First-principles data

With r²SCAN, we obtain for the (11-20) surface of hexagonal-diamond Ge [P63/mmc] (8.0 Å film, hydrogen-capped) (remark: doubtful: it includes the strain energy of another functional's geometry) an excess energy per unit surface area vs. the bulk and free H2 molecules of 0.366 J m-2.
Calculations on the (001) surface of SiGe [C2/c] (11.1 Å film, hydrogen-capped) with MACE-MPA-0 (machine-learned potential) yield an excess energy per unit surface area vs. the bulk and free H2 molecules of 0.334 J m-2.
With PBE, we obtain for the (10-10) surface of 4H-CSi [No. 186] (d_slab = 10.7 Å, hydrogen termination) an excess energy per unit surface area vs. the bulk and free H2 molecules of -0.067 J m-2.
With revTPSS, we obtain for the (10-10) surface of hexagonal diamond Si [No. 194] (d_slab = 10.0 Å, hydrogen termination) (remark: doubtful: it includes the strain energy of another functional's geometry) an excess energy per unit surface area vs. the bulk and free H2 molecules of 0.111 J m-2.